Simulation summary

* BiOBr, sheet: rSCAN ionization potential 7.65 eV
* β-ThCl4(110), t_film = 17.9 Å: r2SCAN+rVV10 ionization potential 8.53 eV